Simulation summary

Calculations on CuMn5O24P6 (P1, no. 1) with HSE06 yield a calculated least direct gap of 0.95 eV.
Calculations on Th8In (I4/mmm) with r2SCAN yield a calculated band gap with spin-orbit coupling of 0.00 eV.
With r2SCAN, we obtain for CaMg9Sr2 (R-3m, no. 166) a colour CIELAB (L*) of 87, a colour CIELAB (a*) of 2, a colour CIELAB (b*) of 0.00 and a colour CIELAB (C*) of 2.
Calculations on C11H15N3O4S (P-1) with r2SCAN+rVV10 yield a nearest neighbours (C–H) of 1.08 Å, a nearest neighbours (O–N) of 1.23 Å, a nearest neighbours (C–N) of 1.31 Å, a nearest neighbours (C–C) of 1.38 Å and a nearest neighbours (O–S) of 1.44 Å.
Calculations on SrCaPd2P2 (P-3m1) with r2SCAN yield a shear modulus of 36.9 GPa, a Young's modulus of 96.5 GPa, a Poisson ratio of 0.31, a density of 5.32 g/cm³, a hydrostatic bulk modulus of 79.2 GPa and a universal anisotropy index of 0.40.
Calculations on Cu(O2)F3 (P2/m) with r2SCAN+rVV10 yield a quadrupole coupling size (O) of 7.81 MHz and a highest NQR line (O) of 2.32 MHz.
With r2SCAN, we obtain for AlB2-type BaGa2 a resistivity times mean free path along worst axis of 69.3 ×10⁻¹⁶ Ω m².
With r2SCAN, we obtain for Al2Mg7Zn2 (C2/m, no. 12) a unscreened plasma energy of free electrons of 6.10 eV, a least unscreened plasma energy over polarisations of 5.65 eV, a lowest plasmon of 12.07 eV, a plasmonic quality −ε1/ε2 at 633 nm of 1.8, a sunlight absorbed by an opaque piece of 15 % and a daylight through a 10 nm film of 16 %.
With r2SCAN+rVV10, we obtain for LaSc4Te6 (Cmcm, no. 63) a volume of 27.9 Å³/atom.
Calculations on Rh6Sc5Y (Cmmm, no. 65) with r2SCAN yield a field gradient Vzz (Y) of 0.31 ×10²¹ V/m² and a field gradient's asymmetry (Y) of 0.30.
Calculations on NaSr3PtO6 (R-3c) with r2SCAN yield a volume of 14.1 Å³/atom.
With r2SCAN, we obtain for Co6Cr5Mn (Cmmm, no. 65) a magnetisation of 1.63 T and a spin polarisation at Fermi level of 82 %.
Calculations on CrCuK2Se4 (Fddd, no. 70) with r2SCAN+rVV10 yield a volume of 26.3 Å³/atom.
With r2SCAN, we obtain for Ru2TiGa (P4/mmm) a resistivity times mean free path along worst axis of 12.2 ×10⁻¹⁶ Ω m².
Calculations on Am3O12Ti4Y (P1, no. 1) with r2SCAN+U yield a states at Fermi level with spin-orbit coupling of 0.46 per eV per atom.
With r2SCAN+U, we obtain for CrO5V2 (Cc, no. 9) a shear modulus of 98.3 GPa, a Young's modulus of 256 GPa, a Poisson ratio of 0.30, a density of 4.78 g/cm³, a hydrostatic bulk modulus of 214 GPa and a universal anisotropy index of 0.27.
Calculations on ordered Sr0.5Ca0.5S (P4/nmm, no. 129) with r2SCAN+rVV10 yield an electron density of states mass of 0.91 m_e, an effective density of conduction states at 300 K of 2.2e+19 per cm³, a distance to the next conduction band of 0.00 eV, a hole mass of 0.92 m_e, a hole density of states mass of 1.8 m_e and an effective density of valence states at 300 K of 5.8e+19 per cm³.
Calculations on CsTlSnBr6 (P312) with r2SCAN+rVV10 yield an energy above hull of 123 meV/atom, a cohesive energy of 2.78 eV/atom, a density of 4.11 g/cm³ and a formation energy with spin-orbit coupling of -1.032 eV/atom.
With r2SCAN shifted to the HSE06 gap, we obtain for CdCs2F6Tl2 (C2/m, no. 12) a refractive index at long wavelengths of 1.64, an electronic permittivity of 2.69, a refractive index at 589 nm of 1.67, a birefringence at long wavelengths of 0.019, a birefringence at 589 nm of 0.018 and a Abbe number of 32.
Calculations on B2LaN2Rh2Y (P4mm, no. 99) with r2SCAN yield a plasma frequency of 3.77 eV, a rms Fermi velocity of 5.71 ×10⁵ m/s, a resistivity times mean free path of 21.2 ×10⁻¹⁶ Ω m², a lowest plasma frequency of 3.68 eV, a highest plasma frequency of 3.82 eV and a resistivity times mean free path along best axis of 20.0 ×10⁻¹⁶ Ω m².
Calculations on AcIn2Mg2 (I4/mmm, no. 139) with r2SCAN yield a unscreened plasma energy of free electrons of 3.72 eV, a least unscreened plasma energy over polarisations of 3.09 eV, a lowest plasmon of 11.38 eV, a plasmonic quality −ε1/ε2 at 633 nm of 0.13, a sunlight absorbed by an opaque piece of 41 % and a daylight through a 10 nm film of 25 %.
With r2SCAN+U+rVV10, we obtain for BrCa2NiO3 (P4/nmm, no. 129) a mean Bader charge (Ca) of 1.57 e, a mean Bader charge (Ni) of 1.38 e, a mean Bader charge (O) of -1.26 e and a mean Bader charge (Br) of -0.76 e.
Calculations on Cs6NiS8Si2 (P-1, no. 2) with r2SCAN+rVV10 yield a hole mass (at 8° from [10−1]) of 12 m_e and a hole mass (at 15° from [111]) of 48 m_e.
With r2SCAN+rVV10, we obtain for Ac2NaTe4Tl (P2/m, no. 10) a field gradient Vzz (Na) of 0.032 ×10²¹ V/m², a field gradient's asymmetry (Na) of 0.77, a quadrupole coupling size (Na) of 0.082 MHz, a highest NQR line (Na) of 0.045 MHz, a field gradient Vzz (Tl) of -0.47 ×10²¹ V/m² and a field gradient's asymmetry (Tl) of 0.17.
Calculations on Cu3Pt2 (R-3m, no. 166) with r2SCAN yield an electrons per atom (filled shells, Pt 5d) of 9.1, a band centre from the Fermi level (filled shells, Pt 5d) of -3.62 eV, an electrons per atom (filled shells, Cu 3d) of 9.8 and a band centre from the Fermi level (filled shells, Cu 3d) of -2.56 eV.
Calculations on Ga2PdSc2 (C2/m, no. 12) with r2SCAN yield an electrons per atom (filled shells, Sc 3d) of 1.7, a band centre from the Fermi level (filled shells, Sc 3d) of -1.62 eV, an electrons per atom (filled shells, Pd 4d) of 9.2, a band centre from the Fermi level (filled shells, Pd 4d) of -3.61 eV, an electrons per atom (filled shells, Ga 4s) of 1.2 and a band centre from the Fermi level (filled shells, Ga 4s) of -6.50 eV.
With r2SCAN, we obtain for SrGaC (C2/m) an elastic constant (C46) of -7.1 GPa.
Calculations on Pt2SnSb (Pmma) with r2SCAN yield a colour CIELAB (L*) of 84, a colour CIELAB (a*) of -2, a colour CIELAB (b*) of 8 and a colour CIELAB (C*) of 8.
With r2SCAN shifted to the HSE06 gap, we obtain for Na4Pm3SmS8 (R-3m) (remark: 4f levels left out) an onset of direct absorption at 1 per μm of 3.71 eV, a calculated onset above band gap of 0.62 eV, an onset of direct absorption at 10 per μm of 3.77 eV, a direct absorption at 589 nm of 0.00 per μm and an efficiency of an ideal solar cell 0.5 μm thick by direct absorption of 0.4 %.
With r2SCAN, we obtain for La2Ni4PdSi3 (P-4m2, no. 115) a states at the Fermi level per eV per atom of its element (La 5d) of 0.67, a states at the Fermi level per eV per atom of its element (La 4f) of 0.089, a states at the Fermi level per eV per atom of its element (Ni 3d) of 0.68, a states at the Fermi level per eV per atom of its element (Pd 4d) of 0.41 and a states at the Fermi level per eV per atom of its element (Si 3p) of 0.58.
With r2SCAN, we obtain for Au2Ga2Mg2Sr (R-3m, no. 166) an interband ε2 (3 eV) of 10 and an interband ε2 (5 eV) of 5.8.
With r2SCAN, we obtain for Ir3Pt2V3 (Immm, no. 71) an electrons per atom (filled shells, V 3d) of 3.8, a band centre from the Fermi level (filled shells, V 3d) of -2.22 eV, an electrons per atom (filled shells, Ir 5d) of 7.9, a band centre from the Fermi level (filled shells, Ir 5d) of -3.56 eV, an electrons per atom (filled shells, Pt 5d) of 8.9 and a band centre from the Fermi level (filled shells, Pt 5d) of -4.27 eV.